DFT results

According to PET-OMat-S (machine-learned potential), FeWB$_{4}$ (No. 71) has a mean atomic volume of 8.3 Å^3/atom. At the r²SCAN level, NbRhIr$_{2}$ (No. 123) shows an electronic DOS in a window of about ±0.2 eV centered on the Fermi energy of 0.383 states/eV per atom, a mean magnitude of the group velocity on the Fermi surface of 6.413 10⁵ m/s, an orientationally averaged unscreened plasma frequency of 5.644 eV, a bare in-plane plasma frequency ω$_{p}$,ab of 5.739 eV, an intraband plasma energy for polarisation parallel to the c axis of 5.449 eV and a direction-averaged resistivity scaling figure of merit (ρ$_{0λ}$) of 11.47 10⁻¹⁶ Ω m². According to r²SCAN, InGaPSb (No. 17) has a theoretical density of 5.149 g cm⁻³, a mean distance to the closest neighbouring atom of 2.530 Å, a lattice constant a of 6.019 Å, a cell length b of 6.040 Å, a unit cell dimension c of 5.985 Å and an avg. NN distance at the Sb site (4 neighbors) of 2.698 Å. At the HSE06 level, Sr$_{2}$SnPbO$_{6}$ (No. 8) shows a mean atomic volume of 15.6 Å^3/atom. According to PBEsol, dilithium peroxide (No. 189) (uniaxial strain ε = +1% along [1$\bar{1}$00]) has a strain energy per atom of 0.251 meV per atom and a σ$_{uniaxial}$ (tensile > 0) of 1.554 GPa. At the PBEsol level, CrFeCoSn (No. 216) shows a net spin moment of 0.75 μ_B/atom. According to r²SCAN, W2IrNi (P4/mmm) has a heat of formation of -0.09 eV/atom. According to mTASK, Li$_{2}$LaAlTe$_{4}$ (No. 10) has an electron band mass of 0.49 m₀. According to r2SCAN+D3(BJ), ZrSe$_{2}$I$_{2}$ (No. 12) (+1% equibiaxial strain in (001)) has a strain energy per atom of 1.388 meV per atom and a ⟨σ$_{∥}$⟩ (tension positive) of 0.672 GPa. According to PET-OMat-S (machine-learned potential), HfTi$_{2}$SiC$_{4}$ (No. 156) has a compression modulus of 157 GPa. At the PET-OMat-S (machine-learned potential) level, V$_{2}$Au (No. 12) (uniaxial strain ε = -0.8% along [001]) shows a strain energy per atom of 0.228 meV per atom and a σ$_{uniaxial}$ (tensile > 0) of -0.683 GPa. According to HSEsol, Ca$_{2}$AgIn (No. 123) has an electronic DOS in a window of about ±0.2 eV centered on the Fermi energy of 0.475 states/eV per atom.